Computed values

When a single Co adatom on Pt(111) covered by one pseudomorphic Ag layer is calculated with PBEsol (remark: not checked against measurements; the added element's arrangement is assumed), the hopping barrier along the easiest diffusion direction is 0.071 eV.
We ran rev-vdW-DF2 on an isolated Zn adatom on the clean, Ti-terminated TiN(111) surface (remark: the same calculation in r2SCAN+rVV10 missed its lab check on barriers; the program warned about an electronic state) and found that its hopping barrier along the easiest diffusion direction is 0.126 eV.
When an isolated Ni adatom on Ru(0001) is calculated with r²SCAN+rVV10 (remark: this method missed its lab check on barriers), the hopping barrier along the easiest diffusion direction is 0.257 eV.
When an isolated Mo adatom on Ir(100) is calculated with r²SCAN+rVV10 (remark: this method missed its lab check on barriers), the hopping barrier along the easiest diffusion direction is 1.352 eV and the barrier for replacement of a surface-layer atom by the adatom (exchange process) is 1.017 eV.
When a single Mo adatom on Cu(111) with Ga in a quarter of its top layer is calculated with r²SCAN+rVV10 (remark: not checked against measurements; the added element's arrangement is assumed), the hopping barrier along the easiest diffusion direction is 0.104 eV.
We ran RPBE on a single Ru adatom on Ta(110) with Mo in a quarter of its top layer (remark: not checked against measurements; the added element's arrangement is assumed) and found that its hopping barrier along the easiest diffusion direction is 0.777 eV.
We ran RPBE on an adsorbed Nb monomer on two Nb monolayers grown pseudomorphically on W(110) (remark: not checked against measurements; functionals disagree on its spin; the added element's arrangement is assumed) and found that its hopping barrier along the easiest diffusion direction is 0.171 eV.
We ran r²SCAN+rVV10 on Co adatom on Co(0001), 1.5% biaxial tension (remark: not checked against measurements) and found that its hopping barrier along the easiest diffusion direction is 0.068 eV.
When a single Cu adatom on monolayer h-BN is calculated with PBEsol (remark: the same calculation in r2SCAN+rVV10 missed its lab check on barriers), the hopping barrier along the easiest diffusion direction is 0.127 eV.
When a single Cu adatom on Ti(0001) with both in-plane lattice constants reduced by 1.5% is calculated with RPBE (remark: not checked against measurements), the hopping barrier along the easiest diffusion direction is 0.015 eV.
When a single Cu adatom on Mo(110) with 0.25 ML Au substituted into the top layer is calculated with RPBE (remark: not checked against measurements; the added element's arrangement is assumed), the hopping barrier along the easiest diffusion direction is 0.505 eV and the barrier for replacement of a surface-layer atom by the adatom (exchange process) is 0.432 eV.
When a single Ni adatom on Al(111) is calculated with r²SCAN+rVV10 (remark: this method missed its lab check on barriers), the hopping barrier along the easiest diffusion direction is 0.063 eV and the barrier for replacement of a surface-layer atom by the adatom (exchange process) is 0.347 eV.
We ran r²SCAN+rVV10 on a single Cu adatom on Ni(100) (remark: this method missed its lab check on barriers) and found that its hopping barrier along the easiest diffusion direction is 0.582 eV.
We ran rev-vdW-DF2 on a single W adatom on bare α-Al2O3(0001) (remark: the same calculation in r2SCAN+rVV10 missed its lab check on barriers; assumes that the spin changes freely along the path) and found that its hopping barrier along the easiest diffusion direction is 0.909 eV.
When Rh(110) with a single Rh adatom is calculated with RPBE (remark: the same calculation in r2SCAN+rVV10 missed its lab check on barriers; functionals disagree on its spin), the hopping barrier along the easiest diffusion direction is 0.490 eV, the hopping diffusion barrier E_hop along the next-easiest direction after the easiest is 1.307 eV and the barrier for replacement of a surface-layer atom by the adatom (exchange process) is 0.774 eV.
We ran r²SCAN+rVV10 on a C adatom on bare MgO(100) (remark: this method missed its lab check on barriers; assumes that the spin changes freely along the path) and found that its hopping barrier along the easiest diffusion direction is 1.514 eV.
We ran RPBE on an isolated Co adatom on Os(0001) (remark: the same calculation in r2SCAN+rVV10 missed its lab check on barriers) and found that its hopping barrier along the easiest diffusion direction is 0.301 eV.
We ran rev-vdW-DF2 on a single Ir adatom on Si(111), with one H on each top Si atom (remark: the same calculation in r2SCAN+rVV10 missed its lab check on barriers; the search for paths was incomplete; a saddle lies slightly off the traced path; it lies within the top layers, so is no ordinary adatom) and found that its hopping barrier along the easiest diffusion direction is 1.000 eV.
When an individual H adatom on the bare Ta-terminated (0001) face of θ-phase TaN is calculated with rev-vdW-DF2 (remark: the same calculation in r2SCAN+rVV10 missed its lab check on barriers), the hopping barrier along the easiest diffusion direction is 0.350 eV.
When Pd(111) with a single Pd adatom is calculated with PBEsol (remark: the same calculation in r2SCAN+rVV10 missed its lab check on barriers), the hopping barrier along the easiest diffusion direction is 0.139 eV.